Within HSE06 on r²SCAN geometries, a Zn atom (bonded to 5 O; 3.26 Å from the defect) at interstitial H (charge -1; as H on metal; nearest metals Zn at 1.7 Å, In at 1.8 Å, Ga at 2.5 Å, Zn at 3.3 Å and Zn at 3.3 Å) in amorphous InGaZnO4 (cooled at 270 K/ps) (remark: such values missed their lab check; a learned potential made the glass; usually not the lowest form at this charge) is found to have an electric quadrupole interaction constant C_Q(⁶⁷Zn) of 10.5 MHz.